Calculated properties

[DD-PBE0 on HSE06 geometries] hafnium dioxide (space group Pca2₁), yttrium–zirconium defect pair (Y_Hf–Zr_Hf), charge +1, spin 1, about C1 symmetry, nucleus: Y with 7 O at 2.14 to 2.42 Å, part of the defect, 4.63 Å from the atom with the most spin (remark: the electron may be partly the host's own): local spin population from Voronoi analysis = 0.003 electrons
[HSE06] 4H-silicon carbide (space group P6₃mc), iridium at an interstitial site (Irᵢ), 4H polytype, charge 0, spin 1/2, about C1 symmetry, nucleus: Ir with 3 C at 1.93 to 2.15 Å and 5 Si at 2.14 to 2.60 Å, part of the defect, 1.93 Å from the atom with the most spin: local spin population from Voronoi analysis = 0.257 electrons, PAW-sphere s spin population of the atom = 0.011 electrons, atomic p spin population ρp (PAW sphere) = 0.005 electrons, integrated d spin density inside the atomic PAW sphere = 0.247 electrons, f-projected spin magnetization within the atom's PAW sphere = 0.001 electrons
[r2SCAN on HSE06 geometries] hexagonal lanthanum(III) oxide (space group P-3m1), hafnium–oxygen defect pair (Hf_La–Oᵢ), charge +2, spin 1/2, about C1 symmetry, nucleus: La with 8 O at 2.34 to 3.14 Å, 4.88 Å from the atom with the most spin: local spin population from Voronoi analysis = 0.003 electrons
[r2SCAN on HSE06 geometries] HfZrO4 (space group Pc), Al on Hf's site next to Ga on Hf's site, polar orthorhombic phase, Hf and Zr in alternate (001) planes, charge -1, spin 1/2, about C1 symmetry, nucleus: Zr with 7 O at 2.02 to 2.31 Å, 2.22 Å from the atom with the most spin (remark: this charge is never the stable one): local spin population from Voronoi analysis = -0.008 electrons